Calculated properties

Hf<sub>3</sub>PtS<sub>7</sub>Te (R3m) by evGW0@r²SCAN → calculated direct band gap 1.577 eV
CSi<sub>13</sub> (R3m) by GGA-PBEsol → C<sub>33</sub> 216.9 GPa, C<sub>44</sub> 56.28 GPa, Voigt-Reuss-Hill Poisson ratio ν<sub>VRH</sub> 0.249, empirical Vickers hardness estimate 8.905 GPa, longitudinal sound velocity v<sub>l</sub> (polycrystalline) 8.586 km s⁻¹, isotropic aggregate V<sub>S</sub> 4.960 km s⁻¹
C40 molybdenum disilicide, +5.4% shear, axes [1-100] and [0001] by GGA-PBEsol → strain energy E<sub>s</sub> 17.80 meV per atom, shear stress τ 7.944 GPa
Ge3O4 (P21/c) by DD-RSH-CAM → calculated band-gap energy 3.8 eV